m-ZrO2, Si-Ti pair (Si_{Zr}–Ti_{Zr}), charge -1, spin 1/2, about C1 symmetry, nucleus: Zr with 7 O at 2.06 to 2.29 Å, 3.34 Å from the atom with the most spin; PBEsol on HSE06 geometries (remark: hardly checked against measurements for such a metal; the isotropic part lacks core polarization); axial hyperfine parameter b of ⁹¹Zr (defined by A∥ = a + 2b) 0.56 MHz